First-principles data

Calculations on a two-dimensional structure of tantalum tin platinum selenide (TaSnPt2Se8) in Pm (2 monolayers) with DFT-LDA yield a density of electronic states g(E) within roughly 0.2 eV on either side of the Fermi level of 0.300 states/eV per atom. With rMS-RPBEl, we obtain for a neutral missing Zr atom (v_Zr) (site 3 of 3) in zirconium tantalum carbide (Zr3Ta5C8) in Cm (48-atom cell, μi = μi(pure element)) (remark: doubtful: it includes the strain energy of another functional's geometry) a ΔEf of 7.36 eV. With PET-OMat-S (machine-learned potential), we obtain for a Mn dopant on a Co site (Mn_Co) (12-fold site) in yttrium cobalt silicide (YCo9Si2) in I4_1/amd (1/18 substitution) a ΔE_sub of -0.26 eV. Calculations on a La dopant on an Y site (La_Y) (site 2 of 2) in Y2GeMoO8 in I-4 (doped with 10% lanthanum) with r²SCAN50 yield a computed widest band gap in the vicinity of the Fermi level of 7.476 eV and a computed gap between the highest occupied and lowest unoccupied levels of 7.476 eV.